r2SCAN+rVV10 gives Fr₂IrCl₆ (francium iridium chloride) (space group Fm3̄m) an energy offset ΔE to the next same-spin valence band of 0.00 eV. DFT-r2SCAN predicts that the Ba-Ir-Al compound BaIrAl₃ (space group Pm3̄m) has a principal component of the electric field gradient at the barium site of 0.00 ×10²¹ V/m², a principal component of the electric field gradient at the iridium site of 0.00 ×10²¹ V/m², a principal component of the electric field gradient at the aluminum site of -7.01 ×10²¹ V/m², an asymmetry parameter η of the Al EFG tensor of 0.00, a magnitude of CQ(Al) of 24.9 MHz and a highest pure quadrupole resonance frequency of aluminum of 7.46 MHz. DFT-r2SCAN gives the Ag-Zn-Al compound Ag₄ZnAl₃ (space group I4/mmm) a principal component of the electric field gradient at the silver site of 0.48 ×10²¹ V/m², an asymmetry parameter η of the Ag EFG tensor of 0.31, a principal component of the electric field gradient at the zinc site of 0.34 ×10²¹ V/m², an asymmetry parameter η of the Zn EFG tensor of 0.16, a magnitude of CQ(Zn) of 0.999 MHz and a highest pure quadrupole resonance frequency of zinc of 0.298 MHz. DFT-r2SCAN gives BaH₂P₂O₆·2H₂O (space group C222₁) an atomic volume of 11 Å³ per atom. r2SCAN+U gives MnInZrF₇ (manganese indium zirconium fluoride) (space group Cmcm) a hole eff. mass (c direction) of 7.2 mₑ, a hole effective mass along [010] of 12 mₑ and an a-axis hole effective mass of 16 mₑ. DFT-r2SCAN gives the Nb-V-W compound NbVW₆ (space group Cmmm) a spectral width of the indefinite-permittivity range of 0.00 eV and a ⟨ε2^inter⟩ (800–2500 nm) of 33. DFT-r2SCAN predicts that Zr₆SnN (zirconium tin nitride) (space group R3̄) has a colour parameter L* of 77, a CIELAB a* of 0.00, a yellowness (b*) of 2 and a chroma C* of 2. DFT-r2SCAN gives Sr6Mg7 (space group R-3m) a colour parameter L* of 88, a CIELAB a* of 2, a yellowness (b*) of 7 and a chroma C* of 7.